Computed values

Calculations on Mg3Hf3Ir3InGa2 (Imm2, No. 44) with PET-OMAD-S (machine-learned potential) yield an incompressibility of 144 GPa. Calculations on intermetallic MoPd3 (I4/mmm, No. 139) with MACE-MPA-0 (machine-learned potential) (remark: without LO-TO splitting) yield a highest-frequency Γ mode without LO–TO splitting of 172 cm⁻¹. Calculations on Rb2MnSnS4 (I-42m) with HSE06 yield a theoretical E_gap of 3.06 eV. With PBEsol, we obtain for Sn4SSe2Te (P2/m) an incompressibility of 55 GPa.